PBE gives an ultrathin sheet of Bi$_{3}$N$_{4}$ a work function of 6.00 eV.
PBE predicts that an ultrathin sheet of HfVSe$_{4}$ has a work function of 5.31 eV.
PBE predicts that an ultrathin sheet of ZrSnSe$_{4}$ (fixed TiSnSe$_{4}$ cell) has a work function of 5.70 eV.
LDA gives an ultrathin sheet of ordered Ta$_{0.5}$Nb$_{0.5}$SSe (under an in-plane biaxial strain of -0.8%) a work function of 5.20 eV.
LDA predicts that an ultrathin sheet of V$_{3}$SSe$_{2}$Te$_{3}$ (fixed Pt$_{3}$SSe$_{2}$Te$_{3}$ cell) (remark: doubtful) has a work function of 5.44 eV.
TPSS gives a sheet of HfTi2Se6 (+1.2% uniaxial strain in its plane, at right angles to a shortest lattice vector) a work function of 5.24 eV.
r2SCAN gives an ultrathin sheet of NbSSe (remark: doubtful) a work function of 5.75 eV.
PBEsol predicts that an ultrathin sheet of carbon (under an in-plane biaxial strain of +0.5%) has a work function of 4.35 eV.
PBEsol gives a sheet of WTaS3Se (remark: doubtful) a work function of 5.84 eV.
PBEsol predicts that an ultrathin sheet of niobium disulphide (under an in-plane biaxial strain of +3%) has a work function of 5.35 eV.
PBE gives an ultrathin sheet of ReSTe (remark: doubtful) a work function of 3.81 eV.
LDA predicts that an ultrathin sheet of SnBiGaTe$_{4}$ (remark: doubtful) has a work function of 4.86 eV.